First-principles data

According to DFT (r2SCAN), a substitutional vanadium impurity at the Ta site in a sheet of Hf2TaS3Se3 (14.3% V-doped) has a near-Fermi-level density of states (DOS, window half-width ≈ 0.4 eV) of 0.392 states/eV per atom, a spin polarization near the Fermi level of 2.22 %, a net spin magnetisation per cell of 2.449 μ_B and a maximum site-projected spin moment of 2.232 μ_B.
According to DFT (r2SCAN), a neutral missing Pd atom (v_Pd) (next to 6 Au, 3 In and 3 Pd) in intermetallic Pd4Au3In2 (C2/m) (36-atom supercell) has a near-Fermi-level density of states (DOS, window half-width ≈ 0.4 eV) of 0.325 states/eV per atom.
At the DFT (r2SCAN) level, Mn2CoNi (C2/m) shows a near-Fermi-level density of states (DOS, window half-width ≈ 0.4 eV) of 1.248 states/eV per atom, a shear modulus (VRH average) of 139.1 GPa, an E_Hill of 360.3 GPa, a frequency of the highest optical mode at Γ in the computed cell of 326.7 cm^-1, a Poisson's ratio (Voigt–Reuss–Hill average) of 0.295 and a longitudinal wave speed cL in a polycrystal of 7.182 km s⁻¹.
According to AM05, RuRh2Al3 (P4/mmm) has a near-Fermi-level density of states (DOS, window half-width ≈ 0.4 eV) of 0.317 states/eV per atom.
According to hybrid DFT (HSE06), a neutral missing Zn atom (v_Zn) in intermetallic CaAu6Zn6 (P6/mmm) (39-atom supercell) has a near-Fermi-level density of states (DOS, window half-width ≈ 0.4 eV) of 0.291 states/eV per atom.
According to DFT-PBEsol, calcium yttrium indium nitride (CaY2InN) (P4/mmm) has a near-Fermi-level density of states (DOS, window half-width ≈ 0.4 eV) of 0.376 states/eV per atom, a shear modulus (VRH average) of 63.93 GPa, an E_Hill of 151.9 GPa, a c11 of 170.2 GPa, a c12 of 50.48 GPa and a c13 of 37.19 GPa.
At the DFT-PBEsol level, a substitutional Ag impurity at the Ir site (Ag_Ir) (site 2 of 4) in intermetallic La3Ir8In (Cm) (1 out of 24) shows a near-Fermi-level density of states (DOS, window half-width ≈ 0.4 eV) of 0.859 states/eV per atom.
At the DFT-PBEsol level, In3GaS4Te2 (Cm) shows a near-Fermi-level density of states (DOS, window half-width ≈ 0.4 eV) of 0.091 states/eV per atom.
According to DFT (LDA), Hf4Ti2Si3Ge (Amm2) has a near-Fermi-level density of states (DOS, window half-width ≈ 0.4 eV) of 0.799 states/eV per atom.
According to DFT (r2SCAN), a substitutional P impurity at the N site (P_N) (next to 3 Mo and 3 W) in tungsten molybdenum chromium nitride (WMo2CrN4) (P-6m2) (1 out of 16) has a near-Fermi-level density of states (DOS, window half-width ≈ 0.4 eV) of 0.549 states/eV per atom.
At the MS-PBEl level, Ta2TiC3 (Pmmm) shows a near-Fermi-level density of states (DOS, window half-width ≈ 0.4 eV) of 0.301 states/eV per atom.
At the rVV10 level, Zr2TiSe3Te3 (Cm) shows a near-Fermi-level density of states (DOS, window half-width ≈ 0.4 eV) of 0.354 states/eV per atom.
According to DFT-PBEsol, a neutral Al vacancy (site 3 of 3) in Mn2Al3Si2 (Cm) (35-atom cell) has a near-Fermi-level density of states (DOS, window half-width ≈ 0.4 eV) of 0.614 states/eV per atom, a spin polarization near the Fermi level of -21.61 %, a net spin magnetisation per cell of 3.371 μ_B and a maximum site-projected spin moment of 1.063 μ_B.
According to HISS, a substitutional P impurity at the N site (P_N) (site 5 of 7) in hafnium zirconium titanium nitride (Hf3Zr3TiN7) (I4mm) (7.14% P-doped) has a near-Fermi-level density of states (DOS, window half-width ≈ 0.4 eV) of 0.288 states/eV per atom.
At the DFT-PBEsol level, a substitutional Pb impurity at the Si site (Pb_Si) in CrB-type zirconium monosilicide (1 out of 12) shows a near-Fermi-level density of states (DOS, window half-width ≈ 0.4 eV) of 0.359 states/eV per atom.
According to hybrid DFT (HSE06), hcp Ag (P63/mmc) has a near-Fermi-level density of states (DOS, window half-width ≈ 0.4 eV) of 0.240 states/eV per atom.
According to DFT-PBEsol, Hg substituting for Al (13-fold site) in MnNi2Al3 (P4/mmm) (1 in 12) has a near-Fermi-level density of states (DOS, window half-width ≈ 0.4 eV) of 0.490 states/eV per atom, a spin polarization near the Fermi level of -12.51 %, a net spin magnetisation per cell of 8.692 μ_B and a maximum site-projected spin moment of 2.272 μ_B.
At the TM level, a neutral N interstitial (N_i) in calcium lanthanum nitride (CaLaN4) (C2) (24-atom supercell) shows a near-Fermi-level density of states (DOS, window half-width ≈ 0.4 eV) of 0.441 states/eV per atom.
At the HSE03 level, Cu4Al (P213) shows a near-Fermi-level density of states (DOS, window half-width ≈ 0.4 eV) of 0.219 states/eV per atom.
At the DFT (LDA) level, a two-dimensional crystal of niobium titanium selenide (Nb2TiSe6) shows a near-Fermi-level density of states (DOS, window half-width ≈ 0.4 eV) of 0.567 states/eV per atom.
According to DFT-PBEsol, a substitutional Al impurity at the Zn site (Al_Zn) in intermetallic BaPtZn (P6_3/mmc) (25% Al-doped) has a near-Fermi-level density of states (DOS, window half-width ≈ 0.4 eV) of 0.520 states/eV per atom.
According to MN12-L, a substitutional Au impurity at the Pd site (Au_Pd) (site 1 of 2) in D024 TiPd3 (P6_3/mmc) (8.33% Au-doped) has a near-Fermi-level density of states (DOS, window half-width ≈ 0.4 eV) of 0.612 states/eV per atom.
At the r²SCAN+SOC level, Y8CP3Se3 (R-3m) shows a near-Fermi-level density of states (DOS, window half-width ≈ 0.4 eV) of 0.457 states/eV per atom.
At the hybrid DFT (HSE06) level, a neutral missing C atom (v_C) in lanthanum cobalt carbide (LaCoC) (P4_2/mmc) (24-atom supercell) (remark: doubtful) shows a near-Fermi-level density of states (DOS, window half-width ≈ 0.4 eV) of 0.274 states/eV per atom.
According to HISS, niobium platinum silicide (NbPtSi) (Pnma) has a near-Fermi-level density of states (DOS, window half-width ≈ 0.4 eV) of 0.394 states/eV per atom.
At the DFT (r2SCAN) level, a neutral missing Ni atom (v_Ni) in intermetallic Co3NiAl4 (P4/mmm) (32-atom supercell) (remark: doubtful) shows a near-Fermi-level density of states (DOS, window half-width ≈ 0.4 eV) of 0.337 states/eV per atom, a spin polarization near the Fermi level of 13.06 %, a net spin magnetisation per cell of 1.839 μ_B and a maximum site-projected spin moment of 0.769 μ_B.
According to DFT (r2SCAN), Ir2Cu3Al3 (P3m1) has a near-Fermi-level density of states (DOS, window half-width ≈ 0.4 eV) of 0.356 states/eV per atom.
According to DFT-PBEsol, a substitutional Cl impurity at the O site (Cl_O) (next to 2 Ag) in barium silver oxide (Ba2AgO3) (Immm) (1 out of 15) has a near-Fermi-level density of states (DOS, window half-width ≈ 0.4 eV) of 0.089 states/eV per atom.
At the optB88-vdW level, a substitutional Ga impurity at the Si site (Ga_Si) (9-fold site) in lanthanum nickel silicide (LaNi6Si4) (P-6m2) (1 out of 12) shows a near-Fermi-level density of states (DOS, window half-width ≈ 0.4 eV) of 0.563 states/eV per atom.
At the N12 level, Sc4CBiPb (Cmcm) shows a near-Fermi-level density of states (DOS, window half-width ≈ 0.4 eV) of 0.631 states/eV per atom.
According to DFT-PBEsol, GdCuGe (P63/mmc) has a near-Fermi-level density of states (DOS, window half-width ≈ 0.4 eV) of 0.448 states/eV per atom, a spin polarization near the Fermi level of 2.06 % and a maximum site-projected spin moment of 7.002 μ_B.
At the r²SCAN+D4 level, In substituting for Ca in CaCuO2 (P4/mmm) (1 in 8) shows a near-Fermi-level density of states (DOS, window half-width ≈ 0.4 eV) of 0.163 states/eV per atom.